Simulation summary

monoclinic Sb4SSe3Te2 in Cm, neutral sulfur-on-antimony antisite defect (site 2 of 4), 30-atom cell, from the pure elements | r2SCAN+D4 (remark: doubtful: it includes the strain energy of another functional's geometry) | formation energy E_f 1.5 eV
tetragonal InGa3N4 in I-42m, neutral fluorine in an interstitial position, 32-atom cell, from the pure elements | DFT (PBEsol) | formation energy E_f 0.9 eV
GaB3N2P2 in Cm, neutral P vacancy (next to 2 B), 32-atom cell, from the pure elements | rVV10 | formation energy E_f 1.3 eV
tetragonal YGa2Sb in P4/mmm, neutral missing yttrium atom, 32-atom cell, from the pure elements | DFT (PBEsol) | formation energy E_f 2.6 eV